Calculations on the reaction O-H* + SiHCl3 → O-SiCl3* + H2 on amorphous SiO2 film surface with an areal OH density of 4.1/nm² (in-plane cell area 1.45 nm², pressure of the gas 10 Pa) with transition-state theory on ωB97M-V//r²SCAN+rVV10 (remark: r2SCAN+rVV10 missed its lab check on sticking probabilities; one patch of a glass that a learned potential made; the slab has a lower form; with estimated vibrations) yield a log10 of the net rate per site in s⁻¹ at 150 °C, ignoring competing reactions of -10.5, a log10 of the net rate per site in s⁻¹ at 250 °C, ignoring competing reactions of -8.8, a log10 of the net rate per site in s⁻¹ at 350 °C, ignoring competing reactions of -7.6 and a log10 of the net rate per site in s⁻¹ at 450 °C, ignoring competing reactions of -6.8.